Calculated properties

InGaZnO4 (amorphous), Zn atom (neighbours O at 1.97, 2.05 and 2.18 Å; H at 1.72 and 1.77 Å; nearest metal Zn at 2.69 Å; 1.7 Å from the defect) at an O vacancy holding two H (charge 0; as two H on metals; the missing O was bonded to 1 Ga and 3 Zn; nearest metals Zn at 1.7 Å, Zn at 1.9 Å, Zn at 2.5 Å, Ga at 3.1 Å and In at 3.4 Å) by r²SCAN ΔSCF (remark: not checked against measurements; a learned potential made the glass) -> zinc 2p core-level binding energy minus its mean value in the film without defects 0.11 eV
non-crystalline In–Ga–Zn oxide with [In]:[Ga]:[Zn] = 4:2:3, Zn atom (with a share of the trapped electrons; neighbours O at 1.94, 2.07 and 2.08 Å; nearest metal In at 2.78 Å; 2.22 Å from the defect) at an O vacancy holding one H (charge -1; as H on metal; the missing O was bonded to 2 In and 2 Zn; nearest metals In at 2.1 Å, Zn at 2.2 Å, Zn at 2.3 Å, In at 2.4 Å and In at 2.8 Å) by r²SCAN ΔSCF (remark: not checked against measurements; a learned potential made the glass; it may ionize in a larger cell; metals trap two of the electrons, and in HSE06 such forms are almost never as stable as charge +1; without the cell's charged background, about 0.2 eV higher per unit of positive charge) -> zinc 2p core-level binding energy minus its mean value in the film without defects -0.31 eV
amorphous In-Ga-Zn oxide (In:Ga:Zn = 1:1:4), Zn atom (with a share of the trapped electrons; neighbours O at 1.87, 2.00 and 2.49 Å; nearest metal Zn at 2.48 Å; 1.58 Å from the defect) at an O vacancy holding one H (charge -1; as H on metal; the missing O was bonded to 1 In, 1 Ga and 2 Zn; nearest metals Zn at 1.6 Å, In at 1.6 Å, Zn at 2.1 Å, Zn at 2.4 Å and Ga at 2.9 Å) by r²SCAN ΔSCF (remark: not checked against measurements; a learned potential made the glass; it may ionize in a larger cell; metals trap two of the electrons, and in HSE06 such forms are almost never as stable as charge +1; without the cell's charged background, about 0.2 eV higher per unit of positive charge) -> zinc 2p core-level binding energy minus its mean value in the film without defects 0.07 eV
non-crystalline In–Ga–Zn oxide with [In]:[Ga]:[Zn] = 2:1:1, Zn atom (neighbours O at 1.91, 1.95 and 2.02 Å; H at 1.72 Å; nearest metal Zn at 2.98 Å; 1.72 Å from the defect) at an O vacancy holding two H (charge +2; as one H on metal and a hydroxyl; the missing O was bonded to 1 In, 1 Ga and 2 Zn; nearest metals In at 1.8 Å, Zn at 2.0 Å, Zn at 2.2 Å, Ga at 2.4 Å and Zn at 3.6 Å) by HSE06 ΔSCF on r²SCAN geometries (remark: not checked against measurements; a learned potential made the glass; without the cell's charged background, about 0.2 eV higher per unit of positive charge) -> zinc 2p core-level binding energy minus its mean value in the film without defects 0.31 eV
amorphous oxide of In and Zn in the atomic ratio 1:3, Zn atom (neighbours O at 1.97, 1.98 and 2.01 Å; H at 1.67 Å; nearest metal Zn at 2.69 Å; 1.67 Å from the defect) at interstitial H (charge -1; as H on metal; nearest metals Zn at 1.7 Å, Zn at 1.7 Å, Zn at 2.6 Å, Zn at 2.6 Å and Zn at 2.7 Å) by LAK ΔSCF on r²SCAN geometries (remark: not checked against measurements; a learned potential made the glass; usually not the lowest form at this charge; without the cell's charged background, about 0.2 eV higher per unit of positive charge) -> zinc 2p core-level binding energy minus its mean value in the film without defects 0.06 eV
non-crystalline In–Ga–Zn oxide with [In]:[Ga]:[Zn] = 1:1:2, Zn atom (neighbours O at 1.93, 2.00 and 2.03 Å; H at 1.66 Å; nearest metal Zn at 2.57 Å; 1.66 Å from the defect) at interstitial H (charge -1; as H on metal; nearest metals Zn at 1.7 Å, Zn at 1.8 Å, Ga at 2.2 Å, Zn at 2.9 Å and Zn at 3.1 Å) by LAK ΔSCF on r²SCAN geometries (remark: not checked against measurements; a learned potential made the glass; usually not the lowest form at this charge; includes a lasting rearrangement of the glass; without the cell's charged background, about 0.2 eV higher per unit of positive charge) -> zinc 2p core-level binding energy minus its mean value in the film without defects 0.23 eV